Formula, System, Theory, Remark, Thermochemical threshold energy at 0 K [eV]
gas-phase dissociative ionization e⁻ + Fe(dmbd)(CO)2 → Fe(dmbd)(CO) + CO⁺ + 2 e⁻, "dmbd: 2,3-dimethylbutadiene", B2GP-PLYP-D3(BJ)//ωB97X-D3(BJ), not checked against measurements; a ground state's spin is unsure; spin-contaminated, 15.21